Computed values

With r²SCAN molecular dynamics, we obtain for the recoil ejection of SiBr from the surface of p(2×2)-reconstructed Si(100) slab (initially adsorbate-free, tilted dimers) with Br added at a surface density of 6.8 nm⁻² (single 16.57 eV recoil event, entire SiBr fragment knocked perpendicularly away from the surface, initially held by 3 Si–Si bonds with its Si atom 2.10 Å lower than the highest atom, lateral cell area 1.18 nm², 0 K) a pull-back force on SiBr at 81.56 fs of 1.12 eV/Å, a pull-back force on SiBr at 95.44 fs of 0.66 eV/Å, a pull-back force on SiBr at 107.73 fs of 0.31 eV/Å and a pull-back force on SiBr at 122.6 fs of 0.12 eV/Å.